Simulation summary

Within PBEsol, Pb3S2Cl2 (space group C2/m, #12) is found to have a low-frequency dielectric constant of 34.
TaTl3S4 (space group I-43m, #217) was studied in PBEsol, where its low-frequency dielectric constant equals 19.
Within r²SCAN+D3(BJ), SrN3F (space group P2_1/m, #11) is found to have a low-frequency dielectric constant of 7.
KNa3H2O2Cl2 (space group Pm) was studied in r2SCAN, where its low-frequency dielectric constant equals 7.
CdTiSO6 (space group P312) was studied in PBEsol, where its low-frequency dielectric constant equals 28.
Within r2SCAN, SrSnO2 (space group Pmmn) is found to have a low-frequency dielectric constant of 8.
Within PBEsol, rock-salt ZnO (space group Fm-3m) (-1.5% uniaxial strain along [111], other dimensions held) is found to have a low-frequency dielectric constant of 23. Experimentally, unstrained ZnO (P63mc) has a static permittivity of 9.26.
Within r2SCAN, TlSbTeO6 (space group P312, #149) is found to have a low-frequency dielectric constant of 10.